DFT results

Within r2SCAN+rVV10, CsTa2S4 [Pnnm] is found to have an imaginary part of the interband dielectric function at 3 eV of 8.3 and an imaginary part of the interband dielectric function at 5 eV of 6.2.
Na2ScInSi4O12 [No. 5] was studied in r²SCAN, where its modulus of the indium nuclear quadrupole coupling e²Qq/h equals 37.4 MHz and its maximum indium nuclear quadrupole resonance (NQR) frequency equals 6.07 MHz.
Y2Ru2Al [No. 71] was studied in r²SCAN, where its reflectance at 450 nm equals 52 %, its reflectance at 550 nm equals 50 %, its reflectance at 633 nm equals 51 % and its reflectance at 650 nm equals 51 %.
Sc3TaFe8 [R3m] was studied in r²SCAN, where its ΔEf equals -0.16 eV/atom.